Simulation summary

Q: What does r²SCAN+D3(BJ) give for ClI (P21/c)?
A: The volume per atom is 34.5 Å3/atom.

Task: estimate the DFT (PBEsol) result for Cs2CeI6 (P-3m1).
Answer: Debye temperature from elastic constants 84.31 K

Q: What does DFT (PBEsol) give for Ba5Ga5Sn (P-6m2) (+2.4% biaxial strain in the (0001) plane)?
A: The D(E) averaged from about 0.4 eV below to about 0.4 eV above E_F is 0.435 states/eV per atom, the strain-induced change in total energy is 7.191 meV per atom and the average in-plane stress (tensile positive) is 1.363 GPa.

Task: estimate the r²SCAN+D3(BJ) result for C6H11NO2 (P-1) (+0.5% uniaxial strain along [010]) (remark: doubtful: a label or description may not fit the structure that was computed).
Answer: hole effective mass (harmonic mean over directions) 4.108 m0 and uniaxial normal stress (compression negative) 0.116 GPa

Q: What does optB88-vdW give for ZnAs2F12 (P-1) (at 6 GPa)?
A: The effective mass of electrons is 0.72 m0.

Q: What does DFT-LDA give for RuTi2O6 (P312) (on the lattice of TaTi2O6)?
A: The net magnetic moment μ is 0.21 μB/atom.

Q: What does DFT (PBEsol) give for silver thiophosphate (Pmn21) (-3.6% uniaxial strain along [010]) (remark: doubtful)?
A: The hole effective mass (harmonic mean over directions) is 0.731 m0.

Q: What does r²SCAN+SOC give for Hf5Pb (Cmmm) (on the lattice of Nb5Pb)?
A: The D(E) averaged from about 0.2 eV below to about 0.2 eV above E_F is 1.170 states/eV per atom.